First-principles data

Formula; Symmetry; Case; Theory; Remark; Result
MoCl₅ adsorbed on the Mo(321) surface precovered with 7.2 × 10^14 CO/cm²; -; supercell area of 1.11 nm²; rev-vdW-DF2; "the layer rearranges into a higher form than its reference, and a lower one may exist; it may split as it lands"; "Bader charge on the adsorbate (net) -1.50 e; change in work function due to adsorption 0.45 eV; highest adsorbate normal-mode frequency (harmonic approximation) 327 1/cm"
homogeneous gas-phase protolytic reaction between SiF₃NH₂ and NH₃ producing SiF₂(NH₂)₂ and HF; -; -; PW6B95-D3(BJ)//ωB97X-D3(BJ); -; heat of reaction ΔH at 298 K 72.3 kJ/mol
W substituting for Ga, with H added, near the a-HfO₂/a-InGaZnO₄ interface; -; 1.4 Å into the a-InGaZnO₄ from interface 1; r2SCAN meta-GGA; "one site in one model; includes a wider rearrangement of the stack; not checked against measurements"; Eb(H) at constant q = +3 (vs. free H atom, Eb > 0 means bound) 2.27 eV
amorphous In-Ga mixed oxide with a molar In-to-Ga ratio of 1:1; -; "In atom (with a share of the trapped electrons; neighbours O at 2.21, 2.21, 2.24 and 2.50 Å; H at 2.03 Å; nearest metal Ga at 2.71 Å; 1.71 Å from the defect) at an O vacancy with one H 2.1 Å away (charge -1; as H on metal; the missing O was bonded to 1 In and 2 Ga; the metals nearest to the vacant site are Ga at 1.4 Å, In at 1.7 Å, Ga at 2.5 Å, Ga at 3.4 Å and Ga at 3.4 Å)"; HSE06 ΔSCF on r²SCAN geometries; "not checked against measurements; a learned potential made the glass; the structure isn't a minimum in HSE06; metals trap two of the electrons, and in HSE06 such forms are almost never as stable as charge +1; without the cell's charged background, about 0.2 eV higher per unit of positive charge"; ΔEB(In 3d) with respect to the pristine-film In average -0.37 eV
As dangling bond (backed by one Al, one Ga and one In) with added O near the interface of Al₂O₃ on As-terminated In₀.₅Ga₀.₅As(001); -; within In₀.₅Ga₀.₅As at 0.8 Å from interface 2, formed by Al₂O₃ and the lower In₀.₅Ga₀.₅As(001) surface terminated by arsenic; TASK; "one site in one model; a lower structure may be missing; the passivant also bonds to other atoms; the same calculation in HSE06 missed its lab check"; Et − Ev (+1/-1), In₀.₅Ga₀.₅As 0.22 eV
elementary step Al(CH₃)₃* → Al(CH₃)₂* + CH₃* on Ru(101̄5) in the presence of 7.4 preadsorbed CH₃ per nm²; -; supercell area of 1.35 nm²; r²SCAN+rVV10//rev-vdW-DF2; "the same calculation in rev-vdW-DF2 missed its lab check on clean surfaces' barriers; the layer rearranges into a higher form than its reference, and a lower one may exist; any barrier to entering the layer is left out"; energy of the activated complex relative to the reactant in the gas phase -1.31 eV
bare Pnma-NiSi(010) (shortest cell edge along b); -; Si atom (bonded to 2 H and 2 N, and to 2 Ni of the surface) of intact adsorbed SiH2(NEt2)2, surface coverage 0.44 nm⁻²; r²SCAN+rVV10; "the thin slab distorts; the surface is metastable, as it has a lower form"; "shortest Si-H bond distance 1.64 Å; d_max(Si–H) 1.69 Å; shortest Si-N bond distance 1.70 Å; d_max(Si–N) 1.91 Å; length of the shortest bond from silicon to surface nickel 2.23 Å; Si-Ni bond length to surface (max) 2.29 Å"
the reaction AlCpI2* → AlCpI* + I* on Al/Co-terminated CoAl(110); -; -; harmonic transition-state theory on optB88-vdW//rev-vdW-DF2; "the same calculation in rev-vdW-DF2 missed its lab check on barriers; an adsorbate's ring lies on the surface, and has nearly left its metal; close to its periodic image, so may depend on the cell's size"; log₁₀(k_−1/s⁻¹), reverse step, per site with θ = 1 for each reacting adsorbate, T = 300 °C 9.1
amorphous-phase Ga₂O₃; -; "O atom (bonded to 3 Ga; 3.26 Å from the defect) at interstitial H (charge -1; as H on metal; nearest metals Ga at 1.6 Å, Ga at 2.3 Å, Ga at 3.0 Å, Ga at 3.1 Å and Ga at 3.2 Å)"; r2SCAN meta-GGA; "such values missed their lab check; a learned potential made the glass; usually not the lowest form at this charge"; "C_Q (e²qQ/h) of ¹⁷O 6.15 MHz; asymmetry parameter η of the electric field gradient tensor 0.10"
HfZrO4; Pc; Sr on Hf's site next to Ti on Hf's site, polar orthorhombic phase, Hf and Zr in alternate (001) planes, charge -1, spin 1/2, about C1 symmetry, nucleus: O with 1 O at 2.07 Å, 2 Zr at 2.15 to 2.40 Å and 2 Hf at 2.16 to 2.27 Å, 2.07 Å from the atom with the most spin; r²SCAN on HSE06 geometries; "this charge is never the stable one; in a test radical the isotropic part was over 25% off the all-electron value"; "Fermi contact hyperfine coupling a_iso of ¹⁷O -91.8 MHz; axial component of the ¹⁷O hyperfine tensor, (A∥ − A_iso)/2 -59.7 MHz"
vitreous HfO₂; -; reaction Hf-O + H2S → Hf-SH + H-O of one molecule with one Hf-O bond, in the pristine host without the molecule, for one 2.48 Å bond chosen as representative, with 7 O around the target Hf and 3 Hf around the leaving O, at 96° and 138° to the bond; r²SCAN+rVV10; a learned potential made the glass; "net Bader charge of the hafnium atom under attack 2.63 e; leaving O Bader charge -1.32 e"
amorphous In-Ga-Zn-O (In:Ga:Zn = 3:2:1); -; "O atom (bonded to 1 Ga and 3 Zn; 3.85 Å from the defect) at interstitial H (charge +1; as a hydroxyl; nearest metals Ga at 2.2 Å, Ga at 2.4 Å, Zn at 2.5 Å, In at 3.0 Å and In at 3.0 Å)"; r2SCAN meta-GGA; "not checked against measurements; a learned potential made the glass; without the cell's charged background, about 0.2 eV higher per unit of positive charge; with the core hole its sign may differ"; "initial-state oxygen 1s core-electron binding energy minus its mean value in the film without defects 0.06 eV; initial-state O 1s core-level binding energy shift relative to the same atom in the defect-free structure 0.07 eV"
ferroelectric LiNbO₃; R3c; vanadium atom occupying a Nb lattice site; G₀W₀@r²SCAN + r²SCAN relaxation energies; "less sure for a partly filled d or f shell; a charge may not be stable; the host's gap is unsure; not converged with the cell's size; not checked against measurements"; ε(0/−1) − Ev 3.56 eV
the aqueous cleavage of the Y-O bond of Y(OH)2(H2O)-OY(OH)2(H2O) (a cluster model of Y2O3) by HF; -; 3 further explicit waters, etchant at 1 mol/L, a path on which the metal first binds the new group; ωB97M-V/C-PCM//B3LYP-D4; "this method missed its lab check; the metal has fewer neighbors than in many solids, so may react far more easily than its film; the metal may hold too few waters; ωB97M-V's barriers on metals are below measured ones; forms with a further bridge, which can be much lower, were left out"; "maximum Gibbs energy rise from the reactants or any minimum to a later transition state at 25 °C 59.8 kJ/mol; base-10 logarithm of the per-bond Eyring rate in s⁻¹ at 25 °C and an etchant concentration of 1 mol L⁻¹ 2.3"
RhAl; Pm3̄m; Zn diffusing by the vacancy mechanism, occupying the Al lattice site, associated with a missing Al atom; r2SCAN meta-GGA; "not checked against measurements; activation energies built on it missed their lab check"; "migration barrier in all three dimensions 2.17 eV; energy of the highest solute–vacancy exchange transition state above the lowest-energy solute–vacancy pair 1.94 eV"
wz-ZnO:Na,B with 8.33% Na and 8.33% B as percentages of all cation sites; -; fully relaxed, single Zn₄₀Na₄B₄O₄₈ SQS; r²SCAN+rVV10; not checked against measurements; "static k value perpendicular to the c-axis at fixed strain 9.02; static relative permittivity εr along c at constant strain 10.21"